## Ca7MgNb8F48 (calcium magnesium niobium fluoride) (space group P-1)
r2SCAN results
mean atomic volume: 17.1 A^3/atom

## Y5Sn4 intermetallic (space group Pnma)
r2SCAN results
total magnetic moment per atom: 0.00 μB/atom

## Ni2GaAs (space group P21/c)
r2SCAN results
formation energy: -0.33 eV/atom

## YZr5N4 (yttrium zirconium nitride) (space group C2/m), dilute Se impurity
r2SCAN results
enthalpy of solution of Se: -0.99 eV
Se solution enthalpy at saturation: 2.78 eV
change in supercell volume due to one Se atom: 17.7 Å^3